Within DD-PBE0 on HSE06 geometries, an Y–Hf defect pair (YAl–HfAl) in aluminum nitride (AlN) (charge -1, spin 1, about Cs symmetry, nucleus: Al with 4 N at 1.82 to 1.90 Å, 5.47 Å from the atom with the most spin, mean of 2 alike) (remark: the isotropic part lacks core polarization) is found to have an isotropic component of the aluminum-27 hyperfine interaction of 14.3 MHz and a ²⁷Al dipolar hyperfine coupling b (A_∥ = a_iso + 2b) of 0.69 MHz.